When ScInGaN₃ (P3m1) (-1.6% biaxial strain in the (10-10) plane) is calculated with DFT-PBE, the average volume per atom is 11.3 Å³ per atom.
When galena (PbS) (+2.25% biaxial strain in the (001) plane, other dimensions held) is calculated with DFT-PBE, the E(ε) − E(0) is 10.61 meV/atom and the mean in-plane stress (negative in compression) is 2.750 GPa.
When AlB₂N₃ (R32) (at 0.5 GPa) is calculated with rVV10, the average volume per atom is 10.3 Å³ per atom.
When Ta4Nb2N3 (Cm) (+1% biaxial strain in the (001) plane) is calculated with DFT-r2SCAN, the average volume per atom is 13.5 Å³ per atom.
We ran DFT-PBEsol on BaSrTiSnO₆ (P4mm) and found that its unit-cell edge length a is 4.027 Å, its lattice parameter c is 8.022 Å, its theoretical density is 6.222 g/cc and its average nearest-neighbor distance ⟨dNN⟩ is 2.141 Å.
We ran rigid-ion Morse (force field) on spinel NiCr₂O₄ (Fd3̄m) (-1.5% uniaxial strain along [001]) and found that its E(ε) − E(0) is 1.047 meV/atom and its uniaxial tensile stress (negative in compression) is -2.061 GPa.
We ran SCAN on Hg4SSeTe2 (Pmm2) (remark: doubtful: it includes the strain energy of another functional's geometry) and found that its E_f is -0.01 eV/atom.
When Pd₂CoNi (P6̄m2) (on the lattice of Fe2CoNi) is calculated with DFT-PBEsol (remark: doubtful), the net magnetic moment μ is 0.74 μ_B/atom.
When NiCu₅ (P4/mmm) is calculated with DFT-PBEsol, the near-Fermi-level density of states (DOS, window half-width ≈ 0.2 eV) is 0.466 states/eV per atom.
We ran DFT-PBEsol on NaClF2 (R-3m) and found that its theoretical density is 2.537 g/cc, its average nearest-neighbor distance ⟨dNN⟩ is 1.964 Å, its unit-cell edge length a is 5.136 Å, its lattice parameter c is 8.288 Å and its average Cl-site bond length (2 nearest neighbors) is 1.856 Å.
When collapsed tetragonal CaFe₂As₂ (I4/mmm) is calculated with PET-OMat-S (machine-learned potential), the frequency of the lowest Γ-point optical mode (negative values denote imaginary frequencies) is 149.5 cm⁻¹.
When CuAgAl₂Se₄ (I4̄) is calculated with PBE0, the calculated smallest direct gap is 2.863 eV.
We ran DFT (LDA) on 4Hc-TaSe₂ (P6₃mc) (remark: doubtful: it includes the strain energy of another functional's geometry) and found that its E_f is -0.80 eV/atom.
We ran DFT-PBE on NiCoSi₄ (R3̄m) and found that its E_f is -0.44 eV/atom.
When MgZnCl₄ (C2/m) (+1.6% biaxial strain in the (100) plane) is calculated with MACE-MPA-0+D3(BJ) (machine-learned potential), the average volume per atom is 21.9 Å³ per atom.
When Mn₂AsCl (P4mm) (+2.4% biaxial strain in the (001) plane) is calculated with MS2, the net magnetic moment μ is 0.00 μ_B/atom.
When Zr₂AlC MAX phase is calculated with DFT (LDA), the near-Fermi-level density of states (DOS, window half-width ≈ 0.2 eV) is 0.339 states/eV per atom.
We ran PW91 on WC-type NbN (P6̄m2) (-2.4% biaxial strain in the (0001) plane, other dimensions held) and found that its near-Fermi-level density of states (DOS, window half-width ≈ 0.2 eV) is 0.105 states/eV per atom.
We ran DFT-PBEsol on a nanosheet of Sb₂Ge₃O₉ (+1.5% uniaxial strain in its plane, at right angles to a shortest lattice vector, other dimensions held) and found that its VBM depth below vacuum is 6.44 eV.
We ran HSE06@PBE on GeSiN2O (Cc) (-1.5% biaxial strain in the (010) plane) and found that its calculated smallest direct gap is 5.681 eV.
When Ru₄Mn (R3̄m) (at 4.5 GPa) is calculated with DFT (LDA), the near-Fermi-level density of states (DOS, window half-width ≈ 0.2 eV) is 1.245 states/eV per atom and the maximum local spin moment is 0.001 Bohr magnetons.
When SrPbTi₂O₆ (P4/mmm) (+0.75% biaxial strain in the (001) plane) is calculated with mBJ (remark: doubtful), the electron band mass is 0.84 m_e.
When Sc5In2N7 (R-3m) is calculated with PW91, the electron band mass is 0.51 m_e.
When InGa₃N₃As (P3m1) is calculated with PET-OMAD-S (machine-learned potential), the second-order elastic constant C44 is 47.02 GPa, the Poisson's ratio (Voigt–Reuss–Hill average) is 0.322, the empirically predicted hardness HV is 7.186 GPa, the polycrystalline longitudinal sound velocity is 5.427 km s⁻¹, the transverse acoustic velocity vT in polycrystalline form is 2.781 km s⁻¹ and the elastic Debye temperature θD is 377.1 K.
We ran vdW-DF-C09 on γ-Si₃N₄ (Fd3̄m) and found that its relative total energy (I4̄3d phase taken as zero) is -37.14 meV/atom.
When AlGa₃P₄ (P4̄3m) is calculated with PET-OMat-S (machine-learned potential) (remark: without LO-TO splitting), the ω_max(Γ) is 418 cm⁻¹.
When BeAu₂SiC₂ (P6̄m2) is calculated with rev-vdW-DF2, the average volume per atom is 13.2 Å³ per atom.
We ran PET-OMat-S (machine-learned potential) on Ga2AlN3 (P3m1) (+4.5% shear strain between [1-100] and [0001]) and found that its E(ε) − E(0) is 7.259 meV/atom and its shearing stress (τ) is 4.550 GPa.
We ran rev-vdW-DF2 on PbGe₂SnTe₅ (P3m1) (+2% biaxial strain in the (0001) plane) and found that its unit-cell edge length a is 4.360 Å, its lattice parameter c is 16.73 Å, its theoretical density is 6.686 g/cc, its average nearest-neighbor distance ⟨dNN⟩ is 2.987 Å, its minimum distance from Pb to its nearest neighbors is 3.057 Å and its longest Pb bond length in the first coordination shell is 3.057 Å.
We ran PBE+SOC on CeO (Fm3̄m) (-1.5% biaxial strain in the (111) plane) and found that its average vF is 1.623 10⁵ m/s.
When NbMo (R-3m) is calculated with MACE-MPA-0 (machine-learned potential), the average volume per atom is 16.8 Å³ per atom.
We ran RPBE on La₂FeAlO₆ (P4/mmm) and found that its near-Fermi-level density of states (DOS, window half-width ≈ 0.2 eV) is 0.358 states/eV per atom, its spin polarization near the Fermi level is -25.03 % and its maximum local spin moment is 3.079 Bohr magnetons.